Computed values

r²SCAN+rVV10 predicts that the band of the antisymmetric C-H stretch of CH3 bonded to N (the lower in wavenumber of 2 such; one mode per cell) at the reacting site after the step Hf(NEtMe)4 → Hf(NEtMe)3* + NEtMe* on pristine Si(100) in the p(2×2) asymmetric-dimer structure (simulation cell of 1.2 nm²) (remark: the product may have lower forms) has a mean bond length ⟨r⟩ of the stretching bonds of 1.101 Å and a Cartesian harmonic force constant k coupling the two atoms along their bond of 27.9 eV/Å².
PBEsol predicts that the band of the Si-F stretch of F bonded to Si (mixed with the motion of the slab's own bonds; 4 modes per cell) on amorphous SiO2 with 4.1 F per nm² (1.5 nm² cell) (remark: one small patch, and a learned potential made the glass) has a mean bond length ⟨r⟩ of the stretching bonds of 1.580 Å.